Simulation summary

- GdCrO3 (Pnma): BEEF-vdW energy of formation -2.81 eV per atom
- W2MoSe6 (P6_3/mcm): r2SCAN+rVV10 energy of formation -0.66 eV per atom
- Y4Mg3Si2 (P2/m): r²SCAN energy of formation -0.42 eV per atom
- CaPrAlO4 (I4mm): r²SCAN energy of formation -3.46 eV per atom